First-principles data

| Crystal | Case | Functional | Remark | Result |
|---|---|---|---|---|
| Ge(111), with one F on each top Ge atom | etch step (*Ge)3GeF + H(g) → (*Ge)2GeHF + *Ge• (H• breaking the Ge-Ge back bond), 1.25 nm² cell | HSE06-D3(BJ)//r2SCAN+rVV10 | its electronic state is in doubt; its k-points omit Γ, so the gap may be too wide | computed E$_{gap}$ (thin slab, incl. surface states, products adsorbed) 0.52 eV |
| low-cristobalite SiO$_2$(101) covered with OCH$_3$ at an areal density of 4.9 nm⁻² | In atom (in C2H6In; bonded to 2 C, and to O of the surface) of reacted InMe3 (split into C2H6In (on O) and C2H6 (with CH3 from the slab, with no bond to the surface)), areal coverage of 0.61 per square nanometer | r2SCAN ΔSCF on r2SCAN+rVV10 geometries | its lab check passed, but had no case like this; its calibration, in a metal, may not carry over; other products may be lower | BE(In 3d5/2) relative to E$_{vac}$ of the surface prior to adsorption (single-line experimental calibration) 449.58 eV |
| extra Y atom in organosilicate glass (SiCOH) with CH$_2$ as a quarter of its bridges | +2 charge state, Fermi level at the middle of the gap, averaged over supercells using the most stable site in each | PBEsol on r2SCAN geometries | not checked against measurements; the glass is a bond-switching model | solution energy referenced to bulk Y 1.38 eV; incorporation energy relative to an isolated Y atom -3.23 eV |
| gallium mononitride | Li$_\text{Ga}$-Si$_\text{Ga}$, charge -1, atom: N with 1 Si at 1.72 Å, 2 Ga at 1.93 Å and 1 Li at 2.13 Å, 1.7 Å from the defect | r2SCAN meta-GGA | - | QTAIM atomic charge of N in the ground state -1.93 e; Δq$_{Bader}$(N) relative to the pristine bulk -0.32 e |
| CH$_3$CH(CH$_3$)NCHCH$_3$(a) → CH$_3$CH(CH$_3$)NCCH$_3$(a) + H(a) on the Al-terminated (100) face of NiAl | - | rev-vdW-DF2 | this method missed its lab check | intrinsic activation energy of the surface step, from the adsorbed reactant 0.48 eV; apparent activation energy relative to the gas-phase reactant -1.95 eV |
| sapphire (aluminium oxide) | N$_\text{O}$-Y$_\text{Al}$, charge 0, spin 1/2, about C1 symmetry, nucleus: Y with 5 O at 2.06 to 2.28 Å and 1 N at 2.31 Å, part of the defect, 2.31 Å from the atom with the most spin | DD-PBE0 on HSE06 geometries | the isotropic part lacks core polarization | isotropic hyperfine constant a of yttrium-89 -31.4 MHz; anisotropic ⁸⁹Y hyperfine parameter b (A∥ = a + 2b) -6.99 MHz |
| m-hafnium dioxide | C$_\text{O}$-Y$_\text{Hf}$, charge +3, on the O site with 3 Hf at 2.04 to 2.14 Å, atom: O with 1 C at 1.29 Å, 1 Hf at 2.16 Å and 1 Y at 2.35 Å, 1.3 Å from the defect | HSE06 ΔSCF on r2SCAN geometries | such values missed their lab check | O 1s binding energy shift with respect to the corresponding site in the pristine bulk 3.59 eV; O 1s core-level binding energy shift relative to the average over O sites in the perfect crystal 3.33 eV |
| initially clean amorphous InGaZnO$_4$ in which O is replaced by 2 Br, 3.4 per square nanometre | recoil ejection of InBr from the surface, outward normal recoil of the whole InBr group, 3 In-O and 2 In-Br bonds to the surface, In 1.86 Å below the highest atom, 1.16 nm² cell at 0 K | r2SCAN meta-GGA | a learned potential made the glass | mean length of its In-O bonds to the surface before the kick 2.19 angstrom; mean length of its In-Br bonds to the surface before the kick 2.92 angstrom; r(In–Br) within the group, before the kick 2.48 angstrom; net Bader (AIM) charge on the group in the pre-recoil state 1.20 e; Bader effective charge of the struck indium atom before momentum transfer 1.70 e; avg. Bader charge (bonded Br neighbors, pre-kick) -0.52 e |
| aqueous-phase Si-O bond breaking of the silylated oxide or low-k film cluster model Si(C$_2$H$_5$)(CH$_3$)$_2$-OSiH$_3$ by F⁻ | 3 extra explicit H2O, [etchant] = 1 M, direct, adduct-free alternative to the lowest pathway found | ωB97M-V/SMD//B3LYP-D4 | this method missed its lab check | ΔG‡ at 25 °C (maximum rise in G from the reactants or any prior minimum) 91.4 kJ/mol |
| *RuOF4 → *RuF4 + *O on C2H5*-precovered Ru(0001), 4.9 C2H5* nm⁻² | 1.02 nm² cell | harmonic transition-state theory on RPBE//rev-vdW-DF2 | the layer has a lower arrangement that the search missed; the saddle has no imaginary mode on a rigid slab; the search may have missed a lower arrangement of the layer; any barrier to entering the layer is left out; may be too fast, as any rise to the separated fragments isn't counted | log10 of the reactive sticking probability at 300 °C, assuming no blocking by the layer 0.0 |
| IrF$_6$(ads) → IrF$_5$(ads) + F(ads) on the Ir(100) surface | - | RPBE//rev-vdW-DF2 | this method puts whole depositions too far uphill | energy change of the surface reaction, each species adsorbed on its own -1.24 eV |
| stepped Cu(100) surface with a single Sn adatom at a close-packed step | - | r2SCAN+rVV10 | - | first-neighbor distance to Cu at the foot of the step 2.62 angstrom; net Bader charge at the bottom of the step 0.26 e; absolute Hirshfeld spin moment at the foot of the step 0.00 μB |